Computed values

formula  symmetry  method  remark  ZnTe–ZnO mixing energy (F-43m endmembers as reference) [meV atom⁻¹]
Zn<sub>4</sub>Te<sub>3</sub>O  P-43m  PBE  doubtful: it includes the strain energy of another functional's geometry  193.1